Calculated properties

r2SCAN meta-GGA gives rhombohedral ZnPt6Ba2P (space group R-3m) a L* (CIELAB colour) of 76, a CIELAB a* of 0.00, a CIE b* of -3 and a C* (CIELAB color) of 3.
r2SCAN meta-GGA predicts that tetragonal AgPd2Mg2Sc5 (space group P4/mbm) has a L* (CIELAB colour) of 79, a CIELAB a* of 0.00, a CIE b* of 3 and a C* (CIELAB color) of 3.
r2SCAN meta-GGA predicts that triclinic MoNb3Ta (space group P-1) has a L* (CIELAB colour) of 79, a CIELAB a* of 2, a CIE b* of 0.00 and a C* (CIELAB color) of 2.
r2SCAN meta-GGA gives TaV2Mo8 (space group C2/m) a L* (CIELAB colour) of 81, a CIELAB a* of 0.00, a CIE b* of 1 and a C* (CIELAB color) of 1.
r2SCAN meta-GGA gives monoclinic Hg2Rb4O (space group C2/m) a L* (CIELAB colour) of 54, a CIELAB a* of 1, a CIE b* of 9 and a C* (CIELAB color) of 9.
r2SCAN meta-GGA predicts that tetragonal Ga2ScCa (space group P4/mmm) has a L* (CIELAB colour) of 81, a CIELAB a* of -3, a CIE b* of 1 and a C* (CIELAB color) of 3.
r2SCAN meta-GGA gives orthorhombic Sn4Pt4Y3 (space group Immm) a L* (CIELAB colour) of 74, a CIELAB a* of -1, a CIE b* of 5 and a C* (CIELAB color) of 5.
r2SCAN meta-GGA gives Mg4AuGa (space group R-3m) a L* (CIELAB colour) of 77, a CIELAB a* of 23, a CIE b* of -6 and a C* (CIELAB color) of 24.
r2SCAN meta-GGA predicts that Sr2MgAg3Ge4 (space group P-4m2) has a L* (CIELAB colour) of 69, a CIELAB a* of 12, a CIE b* of 3 and a C* (CIELAB color) of 12.
r2SCAN meta-GGA gives trigonal AgTe2O6 (space group P-31m) a L* (CIELAB colour) of 39, a CIELAB a* of 6, a CIE b* of -12 and a C* (CIELAB color) of 14.
r2SCAN meta-GGA predicts that orthorhombic Au3Ag4Ge (space group Immm) has a L* (CIELAB colour) of 88, a CIELAB a* of -1, a CIE b* of 13 and a C* (CIELAB color) of 13.
r2SCAN meta-GGA predicts that tetragonal Ru4WV5 (space group P4/mmm) has a L* (CIELAB colour) of 82, a CIELAB a* of 1, a CIE b* of -2 and a C* (CIELAB color) of 2.
r2SCAN meta-GGA predicts that orthorhombic PbMg2 (space group Pnma) has a L* (CIELAB colour) of 85, a CIELAB a* of -1, a CIE b* of -2 and a C* (CIELAB color) of 2.
r²SCAN+rVV10 predicts that Ti2AsSe6 (space group C2/m) has a L* (CIELAB colour) of 64, a CIELAB a* of 2, a CIE b* of 4 and a C* (CIELAB color) of 5.
r2SCAN meta-GGA gives monoclinic Au2Cu5Pd4 (space group C2/m) a L* (CIELAB colour) of 82, a CIELAB a* of 1, a CIE b* of 5 and a C* (CIELAB color) of 5.
r2SCAN meta-GGA predicts that SrCaAu2 (space group P4/mmm) has a L* (CIELAB colour) of 67, a CIELAB a* of 21, a CIE b* of 7 and a C* (CIELAB color) of 22.
r2SCAN meta-GGA gives tetragonal In4CuPd15 (space group P4/mmm) a L* (CIELAB colour) of 84, a CIELAB a* of -4, a CIE b* of 5 and a C* (CIELAB color) of 7.
r2SCAN meta-GGA gives hexagonal Al3NiNb3Ge2 (space group P-62m) a L* (CIELAB colour) of 76, a CIELAB a* of 2, a CIE b* of -2 and a C* (CIELAB color) of 2.
r2SCAN meta-GGA gives tetragonal Ni2BaGe2 (space group I4/mmm) a L* (CIELAB colour) of 71, a CIELAB a* of 9, a CIE b* of 6 and a C* (CIELAB color) of 11.
r2SCAN meta-GGA predicts that hexagonal Fe3W4 (space group P6/mmm) has a L* (CIELAB colour) of 82, a CIELAB a* of 2, a CIE b* of 1 and a C* (CIELAB color) of 2.
r²SCAN+rVV10 predicts that AsP (space group P2/m) has a L* (CIELAB colour) of 70, a CIELAB a* of 2, a CIE b* of -3 and a C* (CIELAB color) of 4.
r2SCAN meta-GGA gives hexagonal GaMnMoC (space group P-6m2) a L* (CIELAB colour) of 74, a CIELAB a* of 5, a CIE b* of 0.00 and a C* (CIELAB color) of 5.
r2SCAN meta-GGA gives cubic InAgRhMg (space group F-43m) a L* (CIELAB colour) of 75, a CIELAB a* of 4, a CIE b* of 19 and a C* (CIELAB color) of 19.
r2SCAN meta-GGA predicts that hexagonal Ni3Ta2Si (space group P63/mmc) has a L* (CIELAB colour) of 78, a CIELAB a* of 1, a CIE b* of 2 and a C* (CIELAB color) of 2.
r2SCAN meta-GGA predicts that rhombohedral AgRh2NiSc4 (space group R-3m) has a L* (CIELAB colour) of 68, a CIELAB a* of 13, a CIE b* of 9 and a C* (CIELAB color) of 16.
r2SCAN meta-GGA gives tetragonal RhMnTa2 (space group P4/mmm) a L* (CIELAB colour) of 80, a CIELAB a* of 0.00, a CIE b* of 0.00 and a C* (CIELAB color) of 0.00.
r2SCAN meta-GGA predicts that cubic Eu3S4 (space group I-43d) has a L* (CIELAB colour) of 44, a CIELAB a* of 0.00, a CIE b* of -14 and a C* (CIELAB color) of 14.
r2SCAN meta-GGA predicts that tetragonal ZnAuNb (space group I4mm) has a L* (CIELAB colour) of 77, a CIELAB a* of 2, a CIE b* of 1 and a C* (CIELAB color) of 2.
r2SCAN meta-GGA gives tetragonal NiTa4P (space group P4/mcc) a L* (CIELAB colour) of 80, a CIELAB a* of 1, a CIE b* of 0.00 and a C* (CIELAB color) of 1.
r2SCAN meta-GGA predicts that orthorhombic SnPd4Zr (space group Cmmm) has a L* (CIELAB colour) of 74, a CIELAB a* of 0.00, a CIE b* of 2 and a C* (CIELAB color) of 2.
r²SCAN+rVV10 gives trigonal Nb2CuTe4 (space group P3m1) a L* (CIELAB colour) of 72, a CIELAB a* of -2, a CIE b* of 6 and a C* (CIELAB color) of 6.
r2SCAN meta-GGA gives orthorhombic BiPd3 (space group Pmmn) a L* (CIELAB colour) of 81, a CIELAB a* of 1, a CIE b* of 5 and a C* (CIELAB color) of 5.